MgHfZn (P4/nmm, No. 129), (100) surface, 9.6 Å slab; GGA-PBEsol; surface energy 1.41 J/m2
Mo₄Se₇S (R3m, No. 160), nanosheet, 2 monolayers; HSEsol; computed band gap 1.80 eV
Al2TeSe4 (I4/m), (101) surface, 9.7 Å film; HSE; electron affinity 3.91 eV
Au₅Zn₂Al₂ (C2/m, No. 12); GGA-PBEsol; volume 16.4 Å³/atom
CsCaMnCl₆ (C2, No. 5), neutral Cu interstitial defect (Cuᵢ), 27-atom host supercell; GGA-PBEsol; net spin moment of the cell 13 μB; largest spin moment on one atom 4.250 μB
ZnSnSb2 (I-42d), Ta substituting for Sn, 1 in 8; HSE; computed widest gap near the Fermi level 0.383 eV; computed gap between filled and empty levels 0.383 eV; net spin moment of the cell 0.999 μB; largest spin moment on one atom 0.642 μB; vs lab value: undoped ZnSnSb2 (chalcopyrite, I-42d): band gap = 0.4 eV (298 K)
CrPd₆In (P4/mmm, No. 123), neutral Pd antisite on the In site (Pd_In), 32-atom host supercell; DFT-LDA; density of states within about 0.4 eV of the Fermi level 1.041 states/eV per atom; net spin moment of the cell 0.000 μB; largest spin moment on one atom 2.943 μB
RbCl₂ (I4/mmm, No. 139); HSE; lattice constant a 4.628 Å; lattice constant c 21.68 Å; density 2.237 g/cm³; mean distance to the nearest neighbour 2.744 Å; mean distance from Cl to its nearest neighbour 2.472 Å
SrCaCr₂O₈ (I-4m2, No. 119); PET-MAD-S 1.6 (machine-learned potential); shear modulus (Hill average) 26.01 GPa; Young's modulus (Hill average) 69.56 GPa; elastic constant C11 136.4 GPa; elastic constant C12 21.14 GPa; elastic constant C13 40.43 GPa; elastic constant C33 172.1 GPa
La₃NTeSe (P2₁/m, No. 11); GGA-PBEsol; density of states within about 0.4 eV of the Fermi level 0.483 states/eV per atom
Ga4P3Sb (I-42m), S substituting for P (site 2 of 2), 1 in 12; r²SCAN; lattice constant a 5.651 Å; lattice constant c 11.17 Å; mean distance from the doped site to its 4 nearest neighbours 2.457 Å; change in volume per atom 0.703 %
LaVO₃, film with its surfaces parallel to the (100) planes, roughly 8 Å in thickness, outermost O sites occupied by S; HSE; net moment 0.40 μB/atom
HfZr₃Mo₂Si₄ (Amm2, No. 38); HISS; volume 16.7 Å³/atom
Ti₄SnN₂O (P-6m2, No. 187), (11-20) surface, 6.1 Å slab; HSE; computed band gap 0.00 eV
CaBi2HfO6 (R3), Ge substituting for Bi (site 2 of 2), 1 in 6; HSE; substitution energy 1.04 eV
VRu₃ (Pm-3m, No. 221), (111) surface, 13.0 Å slab; GGA-PBEsol; work function 4.87 eV